[r²SCAN+rVV10//rev-vdW-DF2] cyclo[C(CH)CCHCHCH] adsorbed on Si-terminated PtSi(011) (axes b < a < c) precovered with 15.8 Si per nm², 1.58 nm² cell (remark: the same calculation in rev-vdW-DF2 missed its lab check on clean surfaces; the surface itself rearranges; the search may have missed a lower arrangement of the layer): formation energy w.r.t. CH4(g) + H2(g) = 7.75 eV, adsorption energy difference from the bare surface (positive if weaker) = 0.40 eV
[PBEsol on HSE06 geometries] diamond (carbon), aluminum-magnesium pair (AlC–MgC), charge +1, spin 1, about C3v symmetry, nucleus: C with 4 C at 1.54 to 1.55 Å, 2.52 Å from the atom with the most spin, mean of 3 alike: isotropic HFCC for ¹³C = 2.29 MHz, anisotropic ¹³C HFC A_aniso (A∥ = A_iso + 2A_aniso) = -0.58 MHz, spin-up minus spin-down electron count in the atom's Voronoi cell = 0.010 electrons
[HSE06+D3(BJ)] near-interface V_O, amorphous Al2O3 on 1L WSe2, 4.1 Å into the amorphous Al2O3 from interface 1, at a site bonded to 4 Al (remark: one site in one model; one charge is only metastable; the glass itself may hold the carrier; includes a wider rearrangement of the stack; not converged with the cell's size; an unsure charge correction; a lower structure may be missing; this method missed its lab check; includes rebonding): mass-weighted displacement ΔQ between charge states +2 and 0 = 11.8 amu^½ Å
[rev-vdW-DF2//r²SCAN+rVV10] initially bare Ru(10-10), after adsorbing 6.5 H per nm², reaction 1/2 H2(g) → H(surface), 0.92 nm² cell (remark: r2SCAN+rVV10 missed its lab check; its electronic state is in doubt; r2SCAN+rVV10's magnetism here may be an artefact): cumulative average reaction energy up to this coverage, starting from zero = -0.57 eV, mean reaction energy between 4.4 nm⁻² and this coverage = -0.59 eV
[binary-encounter-Bethe (BEB) theory on G0W0 levels//ωB97X-D3(BJ)] gaseous SnEt2Cl, name: chlorodiethyltin (remark: not checked against measurements): peak position of the electron-impact ionization cross section = 66 eV
[DD-PBE0 on HSE06 geometries] corundum (aluminum(III) oxide), calcium-copper pair (Ca_Al–Cu_i), charge +1, spin 1/2, about C1 symmetry, nucleus: Al with 6 O at 1.81 to 2.01 Å and 1 Cu at 2.23 Å, 2.23 Å from the atom with the most spin: e²qQ/h of ²⁷Al = -1.92 MHz, spin-up minus spin-down electron count in the atom's Voronoi cell = -0.004 electrons
[PBEsol ΔSCF on r²SCAN+rVV10 geometries] surface-hydroxylated m-HfO2(001) (7.6 OH_br/nm²), Ta atom (in C8H24N4Ta; bonded to 4 N, and to 3 O of the surface) of the adsorbed product of the step O-H* + Ta(NMe2)5 → O-Ta(NMe2)4* + HNMe2, coverage 0.95 per nm² (remark: not checked against measurements; the product may have lower forms; less sure for a transition metal in a compound): Ta 4f7/2 CLS relative to Ta with 5 N neighbors in gaseous Ta(N(CH3)2)5 = 1.00 eV
[ωB97M-V//ωB97X-D3(BJ)] gas-phase dissociative electron attachment e⁻ + CoCp(C4H6) → Co(C4H6)⁻ + Cp, ligand: butadiene (remark: not checked against measurements; the double hybrid and the other functionals disagree; a ground state's spin is unsure; spin-contaminated): 0 K thermochemical limit for the reaction = 3.28 eV
[DD-PBE0 on HSE06 geometries] GaAs (gallium monoarsenide), interstitial tungsten (W_i), charge +1, spin 1/2, about C3v symmetry, nucleus: Ga with 4 As at 2.44 to 2.46 Å, 4.73 Å from the atom with the most spin, mean of 3 alike: spin-up minus spin-down electron count in the atom's Voronoi cell = 0.005 electrons
[r²SCAN+rVV10] amorphous InGaZnO4 with 6.9 OH per nm², band of the umbrella of CH3 bonded to Si (2 modes per cell) at the reacting site after the step O-H* + O-SiMe2(NMe2)* → (O)2SiMe2* + HNMe2 (earlier: SiMe2(NMe2)2 binds at O-H and loses NMe2 as HNMe2), 1.2 nm² cell (remark: such values missed their lab check in r2SCAN+rVV10; one small patch, and a learned potential made the glass; the product may have lower forms): ν̃_harm of the band's lowest-wavenumber component = 1243 cm-1, highest harmonic frequency in the band = 1264 cm-1, harmonic IR band position for out-of-plane polarization = 1260 cm-1, ω_harm (E ∥ surface) = 1244 cm-1
[TASK] N interstitial near the amorphous Al2O3/amorphous InGaZn4O7 interface, 1.7 Å into the amorphous InGaZn4O7 from interface 1, bonded to 1 Al + 2 O at charge +3, bonded to 1 O + 3 Zn at charge -1 (remark: one site in one model; the glass itself may hold the carrier; not converged with the cell's size; its depth differs with its charge; the same calculation in HSE06 missed its lab check): (+3/+2) charge transition level above the a-InGaZn4O7 VBM = 0.60 eV, (+2/0) charge transition level above the a-InGaZn4O7 VBM = 1.58 eV
[r²SCAN on r²SCAN+rVV10 geometries] bare (100)-oriented germanium surface with asymmetric dimers in a primitive (2×2) pattern, C atom (in C4H12NSi; bonded to 2 H, N and C; one of 2 alike) of the adsorbed product of the step SiH2(NEt2)2 → SiH2(NEt2)* + NEt2*, coverage 0.78 per nm² (remark: the product may have lower forms): initial-state Bader charge of C (no core hole) = 0.39 e, net Bader charge of the core-ionized carbon atom, core-hole charge included = -0.76 e, Bader electrons gained by the adsorbate upon core-hole creation (overestimates the charge transfer) = 0.24
[hybrid DFT (HSE06)] Al3InP4 (P-43m), nickel at the aluminum position (NiAl), an ordered alloy, with the pure elements as reservoirs (remark: a hybrid suits this metal reservoir poorly; not checked against measurements): formation energy with the Fermi level at midgap = 1.73 eV, stable charge state q at midgap EF = -1 e, energy of formation for net charge 0 with the electron chemical potential at the VBM = 2.34 eV, energy of formation for net charge -1 with the electron chemical potential at the VBM = 2.93 eV, energy of formation for net charge -2 with the electron chemical potential at the VBM = 5.00 eV
[r²SCAN on r²SCAN+rVV10 geometries] H-terminated Si(100)-(2×1) (one H per dimer atom), adsorbed product of the step Si-H* + ZrCp(NMe2)3 → Si-Zr(C5H5)(NMe2)2* + HNMe2, coverage 0.85 per nm² (remark: the product may have lower forms): vacuum level with the adsorbate relative to that of the adsorbate-free surface = -0.90 eV
[G0W0@ωB97X-D3(BJ)//ωB97X-D3(BJ)] gaseous IrI(CO)3, name: tricarbonyliodoiridium (remark: not checked against measurements): IE of occupied level 13, numbered from the top with degenerate levels merged = 19.6 eV, IE of occupied level 14, numbered from the top with degenerate levels merged = 19.9 eV, IE of occupied level 15, numbered from the top with degenerate levels merged = 20.2 eV, IE of occupied level 16, numbered from the top with degenerate levels merged = 20.8 eV, IE of occupied level 17, numbered from the top with degenerate levels merged = 35.4 eV, IE of occupied level 18, numbered from the top with degenerate levels merged = 36.1 eV
[hybrid DFT (HSE06)] ZnO (zinc monoxide), lead at the zinc position (PbZn), net spin 1 μB at charge +1 and 0 μB at charge 0 (remark: such energies were too low in their lab check): Eem^vert (e⁻ capture, initial q = +1) = 0.32 eV, vertical photoionization energy for electron emission from charge state 0 = 1.82 eV, vertical emission energy for radiative hole capture at charge state 0 = 0.73 eV, vertical valence-band-to-defect transition energy, initial charge +1 = 2.22 eV
[DFT (r2SCAN)] amorphous gallium-zinc oxide (1:5 Ga:Zn), Zn atom (bonded to 4 O; 2.44 Å from the defect) at interstitial H (charge -1; as a hydroxyl; nearest metals Zn at 2.2 Å, Zn at 2.4 Å, Zn at 2.4 Å, Zn at 2.4 Å and Zn at 2.8 Å) (remark: not checked against measurements; a learned potential made the glass; it may ionize in a larger cell; metals trap two of the electrons, and in HSE06 such forms are almost never as stable as charge +1; includes a lasting rearrangement of the glass; without the cell's charged background, about 0.2 eV higher per unit of positive charge; with the core hole its sign may differ): Zn 1s binding energy shift in the initial-state approximation, relative to the Zn mean in the pristine film = -0.12 eV, Zn 1s binding energy shift in the initial-state approximation, relative to the same atom without the defect = 0.12 eV
[LAK on r²SCAN geometries] amorphous In-Ga oxide (In:Ga = 1:5), O atom (bonded to 4 Ga; 3.96 Å from the defect) at interstitial H (charge +1; as a hydroxyl; nearest metals Ga at 2.3 Å, Ga at 2.5 Å, Ga at 2.6 Å, Ga at 2.7 Å and Ga at 2.9 Å) (remark: such values missed their lab check; a learned potential made the glass): C_Q(¹⁷O) = -2.18 MHz
[G0W0@ωB97X-D3(BJ)//ωB97X-D3(BJ)] gaseous MoO(acac)2, name: bis(acetylacetonato)oxomolybdenum (remark: not checked against measurements): IE of occupied level 19, numbered from the top with degenerate levels merged = 14.4 eV, IE of occupied level 20, numbered from the top with degenerate levels merged = 14.8 eV, IE of occupied level 21, numbered from the top with degenerate levels merged = 15.1 eV, IE of occupied level 22, numbered from the top with degenerate levels merged = 15.4 eV, IE of occupied level 23, numbered from the top with degenerate levels merged = 16.3 eV, IE of occupied level 24, numbered from the top with degenerate levels merged = 16.6 eV
[PBE0-D3(BJ) on r²SCAN+rVV10 geometries] hydrogenated amorphous silicon-carbon alloy (a-SiC:H) with 42 at.% H (model composition Si40C44H60), reaction Si-H + CH3OH → Si-OCH3 + H2 of one molecule with one Si-H bond, at one 1.49 Å bond picked as typical, with the attacked Si bonded to 1 H and 3 C, and the leaving H to 1 Si (remark: not checked against measurements; the glass is a bond-switching model): ΔE(free molecule + empty glass → pre-reaction complex) = 0.56 eV
[RPBE] single Ni atom adsorbed at an A-type, square-microfaceted step of Pd(111) (remark: the same calculation in r2SCAN+rVV10 missed its lab check on barriers; the slab's magnetism may be an artefact): migration barrier on the upper terrace, by hopping = 0.131 eV, ledge diffusion barrier, hopping at the foot of the step = 0.494 eV, step-down diffusion barrier via the hopping mechanism, relative to the upper-edge site = 0.569 eV, ESB for a descending hop (descent transition state relative to terrace transition state) = 0.479 eV, Eex for descent of the step (from the upper edge) = 0.266 eV, step-edge (Ehrlich–Schwoebel) barrier for interlayer exchange, descent saddle minus terrace saddle = 0.176 eV
[ωB97M-V//ωB97X-D3(BJ)] gas-phase dissociative electron attachment e⁻ + MnCp(CO)(OH2) → MnCp(CO)⁻ + H2O (remark: not checked against measurements; a ground state's spin is unsure; spin-contaminated): 0 K thermochemical limit for the reaction = -0.20 eV
[DFT (PBEsol)] 2H-tungsten(IV) selenide, nitrogen at the selenium position (NSe), 2H polytype, at the measured lattice, charge -1, C3v symmetry, local vibrational mode: the highest of 3, 2-fold degenerate: wave number within the harmonic approximation = 573 cm-1
[r²SCAN+rVV10 on r²SCAN geometries] amorphous Ga2O3 with one added Co atom, charge +3, Fermi level at mid-gap, mean over cells' lowest sites (remark: not checked against measurements; a learned potential made the glass): incorporation energy with respect to bulk Co = -0.95 eV, solution energy (atomic Co reference) = -5.84 eV
[r²SCAN ΔSCF] amorphous gallium-zinc oxide (2:1 Ga:Zn), Zn atom (neighbours O at 1.91, 1.96, 1.98 and 2.14 Å; nearest metal Ga at 3.17 Å; 2.46 Å from the defect) at interstitial H (charge +1; as a hydroxyl; nearest metals Ga at 2.4 Å, Zn at 2.5 Å, Zn at 2.6 Å, Ga at 2.8 Å and Ga at 3.1 Å) (remark: not checked against measurements; a learned potential made the glass; without the cell's charged background, about 0.2 eV higher per unit of positive charge): Zn 2p XPS binding energy shift vs. the mean over Zn atoms in the defect-free film = 0.59 eV
[DFT (r2SCAN)] bixbyite diindium trioxide (Ia-3), zinc-vacancy pair (ZnIn–VIn), on the In site with 6 O neighbours at a mean 2.18 Å and the In site with 6 O neighbours at a mean 2.19 Å, net spin 0 μB at charge -2 and 1 μB at charge -3, in a metastable form at charge -2 (remark: one charge is never the lowest (negative U); a lower electronic state was found; the pair isn't bound at some charges; one vibration describes it poorly; from an extrapolated curve; such values missed their lab check): SHR in charge state -3, from the geometry of charge state -2 = 120
[PBEsol on HSE06 geometries] rutile TiO2 (P42/mnm), Os on Ti's site, charge -1, spin 1/2, about C2h symmetry, nucleus: Os with 6 O at 2.00 to 2.06 Å, part of the defect and with the most spin (remark: transition-metal guests' couplings missed their lab check; the orbital term is left out, and may be large; the isotropic part lacks core polarization): dipolar hyperfine coupling constant T of ¹⁸⁹Os (A∥ = A_iso + 2T) = -69.7 MHz
[DFT (r2SCAN)] amorphous phase of In-Ga-Zn-O with 5:1:6 cation stoichiometry, In atom (with a share of the trapped electrons; neighbours O at 2.09, 2.10 and 2.17 Å; nearest metal Zn at 2.82 Å; 4.02 Å from the defect) at interstitial H (charge -1; as a hydroxyl; nearest metals Zn at 2.2 Å, Zn at 2.4 Å, In at 2.5 Å, Zn at 2.7 Å and In at 2.7 Å) (remark: a learned potential made the glass; it may ionize in a larger cell; metals trap two of the electrons, and in HSE06 such forms are almost never as stable as charge +1): Δns in the atomic sphere relative to the same atom without the defect = 0.21
[DD-r²SCAN] CdTe (cadmium(II) telluride), fluorine-vacancy pair (FTe–VCd), in its lowest form at each charge (remark: not checked against measurements): lowest principal elastic dipole moment at charge +1 and EF = Ev (positive sign: defect expands the lattice) = -7.1 eV, middle eigenvalue of the elastic dipole tensor, charge state +1, EF at the valence band maximum (positive for lattice expansion) = 0.5 eV, maximum eigenvalue of the elastic dipole tensor Pij for q = +1 and EF = E_VBM (positive = expansive) = 2.3 eV
[r²SCAN+rVV10//rev-vdW-DF2] dissociation of SiCl2N(C(CH3)(NCH3))(CH3)* into SiClN(C(CH3)(NCH3))(CH3)* and Cl* on Co/Si-terminated CoSi2(110) (remark: not checked against measurements): ΔE_rxn (species adsorbed separately) = 0.14 eV
[ωB97M-V//r²SCAN+rVV10] ZnF2(110) surface, ligand transfer F* + SnCl4 → Cl* + SnFCl3, which hands Cl to a top Zn atom (originally bonded to 5 F), 1.65 nm² cell (remark: not checked against measurements): adsorption energy of the reactant in the initial state, negative when bound = -1.33 eV, reaction energy with products still adsorbed, relative to the separated reactants = -1.70 eV, reaction energy from the separated reactants to the separated products, in the surface's lowest form found = 0.07 eV
[DD-PBE0 on HSE06 geometries] HfZrO4 (Pc), Al on Hf's site next to La on Zr's site, polar orthorhombic phase, Hf and Zr in alternate (001) planes, charge -1, spin 1/2, about C1 symmetry, nucleus: O with 1 Hf at 2.11 Å, 1 O at 2.11 Å and 2 Zr at 2.14 to 2.18 Å, 2.11 Å from the atom with the most spin (remark: this charge is never the stable one): ¹⁷O isotropic hyperfine coupling constant = -68.9 MHz, anisotropic ¹⁷O hyperfine coupling constant b (A∥ = a + 2b) = -75.9 MHz, ¹⁷O quadrupolar coupling constant CQ = -6.45 MHz, spin-up minus spin-down electron count in the atom's Voronoi cell = 0.458 electrons